DFT results

transition-state theory on r2SCAN+rVV10 run on clean TiN (100) facet, reaction C2H5O* + H2 → EtOH + H* at a full inhibitor layer of ethanol (bound by EtOH → C2H5O* + ½ H2; 6.7 per nm²), 1.78 nm² cell, gas at 10 Pa (remark: this method missed its lab check on layers' densities and losses; with estimated vibrations) finished: base-10 logarithm of the Arrhenius A factor for reaction from the adsorbed precursor state in s⁻¹ at 250 °C = 12.1, log10 of the first-order rate constant for reaction of the adsorbed species, in s⁻¹, at 250 °C = 8.3
transition-state theory on optB88-vdW//r2SCAN+rVV10 run on pristine W(110), reaction EtOH → C2H5O* + H* (by C-H scission; EtOH = ethanol), 1.13 nm² cell, gas at 10 Pa (remark: r2SCAN+rVV10 missed its lab check on sticking probabilities; with estimated vibrations) finished: log10 of the first-order rate constant for reaction of the adsorbed species, in s⁻¹, at 250 °C = 6.6